DFT results

| crystal | symmetry | functional | result |
|---|---|---|---|
| Ru5Rh | R32 | DFT-r2SCAN | density of states N(E) averaged over approximately E_F ± 0.4 eV 0.844 states/eV per atom |
| RhIr2Fe | I4/mmm, No. 139 | PET-OMat-S (machine-learned potential) | wavenumber of the lowest-lying optical phonon at the Brillouin zone centre (negative if imaginary) 135.3 cm^-1 |